Calculated properties

Within r2SCAN meta-GGA, model 2 of the a-SiO2/a-InGaZnO4 interface with a nearby O vacancy and added F (3.2 Å into the a-InGaZnO4 from interface 1) (remark: one site in one model; shallow levels aren't counted; includes a wider rearrangement of the stack) is found to have a charge state stable throughout the band gap of amorphous InGaZnO4 of 1 e.
Within HSE06 hybrid DFT, V_O with added H near the a-HfO2/a-InGaZnO4 interface (0.0 Å into the a-HfO2 from interface 1) (remark: one site in one model; shallow levels aren't counted; the passivant doesn't stay bonded at the defect; includes a wider rearrangement of the stack; its depth differs with its charge) is found to have a charge state stable throughout the band gap of amorphous InGaZnO4 of 3 e.
Within HISS, V_O with added H near the a-Al2O3/a-InGaZnO4 interface (0.6 Å into the a-Al2O3 from interface 1) (remark: one site in one model; shallow levels aren't counted; the passivant doesn't stay bonded at the defect; its depth differs with its charge) is found to have a charge state stable throughout the band gap of amorphous InGaZnO4 of 3 e.